Simulation summary

Crystal & Symmetry & Functional & Result \\
\hline
CrIn3Al8Sb12 & P1 & HSE06 & calculated bandgap energy 0.00 eV \\
ZnCs₄P₂ & R-3m & r²SCAN & shear modulus of elasticity 6 GPa; elastic modulus (E) 17 GPa \\